Calculated properties

Task: estimate the transition-state theory on HSE06-D3(BJ)//r2SCAN+rVV10 with a ωB97M-V cluster correction result for the etch step (*O)3SiF + CF3(g) → (*O)2SiF(CF3) + *O• (CF3• breaking the Si-O back bond, from the Si side) on α-cristobalite SiO2(101) slab terminated with F at an areal density of 4.9 nm⁻² (computational cell spanning 1.63 nm² in the surface plane) (remark: r2SCAN+rVV10 missed its lab check on barriers; a lower path may exist; semilocal DFT tends to lower or remove radicals' barriers).
Answer: log10 of the rate of crossing the barrier in s⁻¹ (from the gas at 1 Torr, per free site, 25 °C) -41.5, log10 of the rate of crossing the barrier in s⁻¹ (from the gas at 1 Torr, per free site, 250 °C) -22.9, log10 of the rate of crossing the barrier in s⁻¹ (from the gas at 1 Torr, per free site, 600 °C) -12.7, log10 of the rate constant of crossing the barrier in s⁻¹ (from the adsorbed state, 25 °C) -33.2 and log10 of the rate constant of crossing the barrier in s⁻¹ (from the adsorbed state, 250 °C) -14.0

Q: What does transition-state theory on HSE06-D3(BJ)//r2SCAN+rVV10 with a ωB97M-V cluster correction give for the etch step (*Si)SiF3 + H2O(g) → *SiH + SiF3(OH)(g) (H2O breaking the last Si-Si back bond; once the site has reacted with 2 F2) on F-terminated Si(110) (one F per surface Si atom) (computational cell spanning 1.25 nm² in the surface plane) (remark: r2SCAN+rVV10 missed its lab check on barriers)?
A: The log10 of the rate of crossing the barrier in s⁻¹ (from the gas at 1 Torr, per free site, 25 °C) is -11.5, the log10 of the rate of crossing the barrier in s⁻¹ (from the gas at 1 Torr, per free site, 250 °C) is -6.1, the log10 of the rate of crossing the barrier in s⁻¹ (from the gas at 1 Torr, per free site, 600 °C) is -3.2, the log10 of the rate constant of crossing the barrier in s⁻¹ (from the adsorbed state, 25 °C) is -6.0 and the log10 of the rate constant of crossing the barrier in s⁻¹ (from the adsorbed state, 250 °C) is 0.5.

Q: What does transition-state theory on HSE06-D3(BJ)//r2SCAN+rVV10 with a CCSD(T) cluster correction give for the etch step (*Ge)GeH2F + H2O(g) → *GeH + GeH2F(OH)(g) (H2O breaking the last Ge-Ge back bond) on Ge(111), with one H on each top Ge atom (1.25 nm² cell) (remark: r2SCAN+rVV10 missed its lab check on barriers)?
A: The log10 of the rate of crossing the barrier in s⁻¹ (from the gas at 1 Torr, per free site, 25 °C) is -22.7, the log10 of the rate of crossing the barrier in s⁻¹ (from the gas at 1 Torr, per free site, 250 °C) is -12.1, the log10 of the rate of crossing the barrier in s⁻¹ (from the gas at 1 Torr, per free site, 600 °C) is -6.3, the log10 of the rate constant of crossing the barrier in s⁻¹ (from the adsorbed state, 25 °C) is -15.9 and the log10 of the rate constant of crossing the barrier in s⁻¹ (from the adsorbed state, 250 °C) is -3.9.

Task: estimate the transition-state theory on r2SCAN+rVV10 result for the etch step (*N)2(*NH)SiF + HCl(g) → (*N)(*NH)SiClF + *NH (HCl breaking the Si-N back bond (to *N)) on amorphous Si3N4 with 4.3 F and 4.3 NH per nm² (at the Si that starts bonded to F at 1.59, N at 1.69, N at 1.80 and N at 1.84 Å, whose 1.80 Å bond breaks, 1.16 nm² cell) (remark: this method missed its lab check on barriers; its edge-sharing tetrahedra may be unusually reactive; one patch of a glass that a learned potential made; one site of one small amorphous model; the surface is metastable, as it has a lower form).
Answer: log10 of the rate of crossing the barrier in s⁻¹ (from the gas at 1 Torr, per free site, 25 °C) -11.9, log10 of the rate of crossing the barrier in s⁻¹ (from the gas at 1 Torr, per free site, 250 °C) -6.0, log10 of the rate of crossing the barrier in s⁻¹ (from the gas at 1 Torr, per free site, 600 °C) -2.8, log10 of the rate constant of crossing the barrier in s⁻¹ (from the adsorbed state, 25 °C) -8.4, log10 of the rate constant of crossing the barrier in s⁻¹ (from the adsorbed state, 250 °C) 0.1 and log10 of the rate constant of crossing the barrier in s⁻¹ (from the adsorbed state, 600 °C) 4.6

Q: What does transition-state theory on rev-vdW-DF2//r2SCAN+rVV10 give for the reaction O-H* + TiI4 → O-TiI3* + HI (first ligand exchange) on hydroxylated α-Al2O3(0001) slab carrying 15.3 bridging OH groups per square nanometre (calculated in a cell of 1.37 square nanometers) (remark: r2SCAN+rVV10 missed its lab check on barriers; a higher saddle may lie on the way)?
A: The log10 of the rate of crossing the barrier in s⁻¹ (from the gas at 1 Torr, per free site, 300 °C) is 0.8, the log10 of the rate of crossing the barrier in s⁻¹ (from the gas at 1 Torr, per free site, 400 °C) is 0.7, the log10 of the rate constant of crossing the barrier in s⁻¹ (from the adsorbed state, 100 °C) is -5.4, the log10 of the rate constant of crossing the barrier in s⁻¹ (from the adsorbed state, 200 °C) is -1.4, the log10 of the rate constant of crossing the barrier in s⁻¹ (from the adsorbed state, 300 °C) is 1.1 and the log10 of the rate constant of crossing the barrier in s⁻¹ (from the adsorbed state, 400 °C) is 3.0.